First-principles data

Nb2SnReSe8 in Cm by r2SCAN+rVV10 (remark: doubtful: it includes the strain energy of another functional's geometry) => energy of mixing from Nb3ReSe8 and Sn3ReSe8 in the Cm structure 36.16 meV/atom